First-principles data

| Compound | Space group | System | Theory | Result |
|---|---|---|---|---|
| WFeCo6 | I4/mmm | on the lattice of WFeIr6 | PBEsol | mean distance to the nearest neighbour 2.624 Å; mean distance from the Co site to its 12 nearest neighbours 2.702 Å |
| RhSbS | Pmn21 | constrained to the RhAsS lattice | r2SCAN | mean distance to the nearest neighbour 2.340 Å; mean distance from the Sb site to its 4 nearest neighbours 2.462 Å |
| BaZrIrAl | F-43m | - | r2SCAN | mean distance to the nearest neighbour 2.994 Å; lattice constant a 6.913 Å; mean distance from the Ba site to its 8 nearest neighbours 2.994 Å |
| Au3B2 | Imma | constrained to the Ir3B2 lattice | r2SCAN | mean distance to the nearest neighbour 2.147 Å; mean distance from the Au site to its first shell of neighbours 2.193 Å |